[vdW-DF2] Zr(NMe2)4 adsorbed on bare Ir(111), coverage 0.98 per nm², intact: shortest adsorbate–surface Zr–Ir distance = 3.00 Å